Calculated properties

Within PET-OMat-S (machine-learned potential), As2Nb3P4Ta3 [Cm] is found to have a Hill shear modulus of 103.0 GPa and a Young's modulus (Voigt–Reuss–Hill average) of 261.1 GPa.